Calculated properties

r2SCAN meta-GGA predicts that the (0001) surface of Tb5NiPb3 (P63/mcm) (no spin) (remark: perhaps lowered by a distortion) has a surface energy of 1.02 J/m2.